Computed values

Within HSE06, BaSrAlRuO6 (F-43m, cubic) is found to have a formation energy of -2.37 eV/atom.
Na2SnTeO6 (P21/c, monoclinic) was studied in r2SCAN, where its formation energy equals -1.64 eV/atom.
TaGe9 (Cmcm, orthorhombic) was studied in r2SCAN, where its formation energy equals 0.01 eV/atom.
hexagonal Mn3Sn was studied in r2SCAN, where its formation energy equals -0.04 eV/atom.
Within r2SCAN+rVV10, Y2BiO5 (P21, monoclinic) is found to have a formation energy of -2.88 eV/atom.
Within r2SCAN+rVV10, Ag2Hg2GeO5 (I41/amd, tetragonal) is found to have a formation energy of -0.64 eV/atom.
Within r2SCAN, Sr3LaWN5 (P1, triclinic) is found to have a formation energy of -1.09 eV/atom.
Within r2SCAN+rVV10, Bi2Ge2S5 (Pc, monoclinic) is found to have a formation energy of -0.38 eV/atom.
Within r2SCAN+rVV10, Mn2InTiTe5 (P3, trigonal) is found to have a formation energy of -0.57 eV/atom.
Within r2SCAN, NbSn (P213, cubic) is found to have a formation energy of -0.11 eV/atom.
RbAgFeF6 (Cccm) was studied in r2SCAN+U, where its formation energy equals -2.31 eV/atom.
Zn2P2S6 (C2/m, monoclinic) was studied in r2SCAN+rVV10, where its formation energy equals -0.53 eV/atom.